First-principles data

vdW-DF-C09 gives Ba2CaTi3O9 (P-3m1) a directional harmonic mean hole mass ⟨1/m_h*⟩⁻¹ of 1.120 mₑ.